- bare W(110), HfCl4 adsorbed on a full inhibitor layer of butanal (bound by butanal → C4H7O* + ½ H2; 4.0 per nm²), less one molecule per cell,, 1.48 nm² cell, gas at 10 Pa: transition-state theory on rev-vdW-DF2//r2SCAN+rVV10 (remark: not checked against measurements; with estimated vibrations) common logarithm of the fraction of sites occupied by the intact molecule at equilibrium at 250 °C, disregarding reactions 0.0
- (0001) face of beta-Si3N4 bearing 6.0 NH2 and 6.0 NH species per square nanometre, O atom (in C2H4O; bonded to C, and to Si of the surface; accepting an H bond from N) of reacted MeCHO (turned into C2H6NO (with NH2 from the slab, on Si)), adsorbed at an areal density of 0.67/nm²: r2SCAN+rVV10 (remark: other products may be lower) internuclear distance of the oxygen-carbon bond 1.44 Å, adsorbate–substrate bond distance d(O–Si) 1.65 Å, H···A distance as acceptor A in N–H···A 2.22 Å, vertical distance above the highest heavy atom of the adsorbate-free surface -0.1 Å
- hydrolysis of Si(OH)2F–OSi(OH)3 (a cluster mimicking SiO2) at the Si–O bond promoted by H3PO4(aq), 3 extra explicit H2O, [etchant] = 1 M, associative alternative to the lowest pathway found: PBE0-D3(BJ)/SMD//B3LYP-D4 (remark: this method missed its lab check) largest free energy barrier at 25 °C measured from the reactants or any preceding minimum 53.4 kJ/mol
- TiO2 (anatase, (101) surface, no adsorbates), ordered monolayer of the amine C6H7N (R-NH2 → RNH2*, R = phenyl), 2.58 molecules/nm², 1 per cell: optB88-vdW on rev-vdW-DF2 geometries (remark: not checked against measurements) energy of reaction per attached molecule starting from the unfunctionalised substrate and the gas (negative if downhill) -1.61 eV